Calculated properties

crystal, space group, case, method, result
HfCo2NiSi5, P3m1, "Ge substituting for Si (site 5 of 5), 1 in 20", HSE06, density of states within about 0.4 eV of the Fermi level 0.267 states/eV per atom
Zn3Pt3Pd5, "Cm, No. 8", -, PET-OMAD-S (machine-learned potential), bulk modulus 189 GPa